DFT results

amorphous InGaZnO4, Ga atom (bonded to 4 O; 3.63 Å from the defect) at interstitial H (charge +1; as a hydroxyl; nearest metals Ga at 2.6 Å, In at 2.6 Å, Zn at 2.6 Å, Zn at 2.9 Å and Ga at 3.2 Å) by r2SCAN meta-GGA (remark: not checked against measurements; a learned potential made the glass; includes a lasting rearrangement of the glass; without the cell's charged background, about 0.2 eV higher per unit of positive charge; with the core hole its sign may differ) => initial-state Ga 1s binding-energy shift (relative to its element's mean in the defect-free film) -0.56 eV, initial-state Ga 1s binding-energy shift (relative to the same atom without the defect) -0.10 eV
amorphous In-Ga-Zn oxide (In:Ga:Zn = 1:4:1), Ga atom (bonded to 4 O; 3.82 Å from the defect) at interstitial H (charge +1; as a hydroxyl; nearest metals Ga at 2.3 Å, Zn at 2.5 Å, Ga at 2.5 Å, Ga at 2.5 Å and Zn at 2.8 Å) by r2SCAN meta-GGA (remark: not checked against measurements; a learned potential made the glass; without the cell's charged background, about 0.2 eV higher per unit of positive charge; with the core hole its sign may differ) => initial-state Ga 1s binding-energy shift (relative to its element's mean in the defect-free film) -0.34 eV, initial-state Ga 1s binding-energy shift (relative to the same atom without the defect) 0.09 eV
amorphous In-Ga-Zn-O (In:Ga:Zn = 1:2:1), Ga atom (bonded to 4 O; 2.83 Å from the defect) at an O vacancy (charge +2; the missing O was bonded to 3 Ga; nearest metals Ga at 2.5 Å, Ga at 2.6 Å, Ga at 2.8 Å, Zn at 3.5 Å and Ga at 3.6 Å) by r2SCAN meta-GGA (remark: not checked against measurements; a learned potential made the glass; includes a lasting rearrangement of the glass; without the cell's charged background, about 0.2 eV higher per unit of positive charge; with the core hole its sign may differ) => initial-state Ga 1s binding-energy shift (relative to its element's mean in the defect-free film) 0.48 eV, initial-state Ga 1s binding-energy shift (relative to the same atom without the defect) 0.22 eV
non-crystalline Ga-Zn oxide of metal composition Ga:Zn = 2:1, Ga atom (bonded to 5 O; 3.70 Å from the defect) at interstitial H (charge -1; as a hydroxyl; nearest metals Zn at 2.4 Å, Zn at 2.5 Å, Zn at 2.6 Å, Zn at 2.8 Å and Ga at 2.8 Å) by r2SCAN meta-GGA (remark: not checked against measurements; a learned potential made the glass; metals trap two of the electrons, and in HSE06 such forms are almost never as stable as charge +1; includes a lasting rearrangement of the glass; without the cell's charged background, about 0.2 eV higher per unit of positive charge; with the core hole its sign may differ) => initial-state Ga 1s binding-energy shift (relative to its element's mean in the defect-free film) -0.80 eV, initial-state Ga 1s binding-energy shift (relative to the same atom without the defect) -0.14 eV
non-crystalline In-Ga oxide of metal composition In:Ga = 1:5, Ga atom (bonded to 6 O; 2.97 Å from the defect) at interstitial H (charge -1; as a hydroxyl; nearest metals Ga at 2.5 Å, In at 2.6 Å, Ga at 2.7 Å, Ga at 3.0 Å and Ga at 3.1 Å) by r2SCAN meta-GGA (remark: not checked against measurements; a learned potential made the glass; metals trap two of the electrons, and in HSE06 such forms are almost never as stable as charge +1; without the cell's charged background, about 0.2 eV higher per unit of positive charge; with the core hole its sign may differ) => initial-state Ga 1s binding-energy shift (relative to its element's mean in the defect-free film) -0.17 eV, initial-state Ga 1s binding-energy shift (relative to the same atom without the defect) 0.05 eV
amorphous In-Ga-Zn oxide (In:Ga:Zn = 3:2:1), Ga atom (bonded to 4 O; 3.10 Å from the defect) at interstitial H (charge -1; as a hydroxyl; nearest metals Ga at 2.4 Å, In at 2.8 Å, In at 2.9 Å, In at 3.1 Å and Ga at 3.1 Å) by r2SCAN meta-GGA (remark: not checked against measurements; a learned potential made the glass; metals trap two of the electrons, and in HSE06 such forms are almost never as stable as charge +1; includes a lasting rearrangement of the glass; without the cell's charged background, about 0.2 eV higher per unit of positive charge; with the core hole its sign may differ) => initial-state Ga 1s binding-energy shift (relative to its element's mean in the defect-free film) 0.26 eV, initial-state Ga 1s binding-energy shift (relative to the same atom without the defect) -0.01 eV
amorphous In-Ga-Zn-O (In:Ga:Zn = 1:3:6), Ga atom (bonded to 4 O; 3.84 Å from the defect) at an O vacancy (charge 0; the missing O was bonded to 1 Ga and 3 Zn; nearest metals Zn at 1.5 Å, Ga at 1.5 Å, Zn at 2.0 Å, Zn at 2.3 Å and Zn at 3.4 Å) by r2SCAN meta-GGA (remark: not checked against measurements; a learned potential made the glass; with the core hole its sign may differ) => initial-state Ga 1s binding-energy shift (relative to its element's mean in the defect-free film) 0.39 eV, initial-state Ga 1s binding-energy shift (relative to the same atom without the defect) -0.20 eV
amorphous Ga2O3, Ga atom (bonded to 5 O; 3.50 Å from the defect) at interstitial H (charge +1; as a hydroxyl; nearest metals Ga at 2.5 Å, Ga at 2.7 Å, Ga at 2.8 Å, Ga at 2.8 Å and Ga at 2.8 Å) by r2SCAN meta-GGA (remark: not checked against measurements; a learned potential made the glass; without the cell's charged background, about 0.2 eV higher per unit of positive charge; with the core hole its sign may differ) => initial-state Ga 1s binding-energy shift (relative to its element's mean in the defect-free film) -0.39 eV, initial-state Ga 1s binding-energy shift (relative to the same atom without the defect) 0.15 eV
amorphous In-Ga-Zn-O (In:Ga:Zn = 4:2:3), Ga atom (bonded to 5 O; 3.66 Å from the defect) at an O vacancy (charge +2; the missing O was bonded to 3 In; nearest metals In at 2.3 Å, In at 2.4 Å, In at 2.7 Å, Ga at 3.0 Å and Zn at 3.1 Å) by r2SCAN meta-GGA (remark: not checked against measurements; a learned potential made the glass; includes a lasting rearrangement of the glass; without the cell's charged background, about 0.2 eV higher per unit of positive charge; with the core hole its sign may differ) => initial-state Ga 1s binding-energy shift (relative to its element's mean in the defect-free film) 0.13 eV, initial-state Ga 1s binding-energy shift (relative to the same atom without the defect) 0.12 eV
amorphous In-Ga-Zn-O (In:Ga:Zn = 1:1:4), Ga atom (bonded to 4 O; 3.30 Å from the defect) at an O vacancy holding one H (charge -1; as H on metal; the missing O was bonded to 1 Ga and 2 Zn; nearest metals Zn at 1.6 Å, Zn at 1.7 Å, Zn at 2.1 Å, Zn at 2.2 Å and Zn at 3.3 Å) by r2SCAN meta-GGA (remark: not checked against measurements; a learned potential made the glass; it may ionize in a larger cell; metals trap two of the electrons, and in HSE06 such forms are almost never as stable as charge +1; includes a lasting rearrangement of the glass; without the cell's charged background, about 0.2 eV higher per unit of positive charge; with the core hole its sign may differ) => initial-state Ga 1s binding-energy shift (relative to its element's mean in the defect-free film) -0.06 eV, initial-state Ga 1s binding-energy shift (relative to the same atom without the defect) 0.00 eV
non-crystalline In-Ga oxide of metal composition In:Ga = 1:1, Ga atom (bonded to 4 O; 2.63 Å from the defect) at an O vacancy holding one H (charge -1; as H on metal; the missing O was bonded to 3 In; nearest metals In at 1.7 Å, In at 1.9 Å, In at 2.4 Å, Ga at 3.4 Å and In at 3.4 Å) by r2SCAN meta-GGA (remark: not checked against measurements; a learned potential made the glass; metals trap two of the electrons, and in HSE06 such forms are almost never as stable as charge +1; without the cell's charged background, about 0.2 eV higher per unit of positive charge; with the core hole its sign may differ) => initial-state Ga 1s binding-energy shift (relative to its element's mean in the defect-free film) -0.02 eV, initial-state Ga 1s binding-energy shift (relative to the same atom without the defect) -0.04 eV
amorphous In-Ga-Zn oxide (In:Ga:Zn = 1:1:2), Ga atom (bonded to 4 O; 3.11 Å from the defect) at interstitial H (charge -1; as H on metal; nearest metals Ga at 1.6 Å, Zn at 2.1 Å, Ga at 2.6 Å, Zn at 2.7 Å and Ga at 3.1 Å) by r2SCAN meta-GGA (remark: not checked against measurements; a learned potential made the glass; usually not the lowest form at this charge; without the cell's charged background, about 0.2 eV higher per unit of positive charge; with the core hole its sign may differ) => initial-state Ga 1s binding-energy shift (relative to its element's mean in the defect-free film) -0.20 eV, initial-state Ga 1s binding-energy shift (relative to the same atom without the defect) -0.20 eV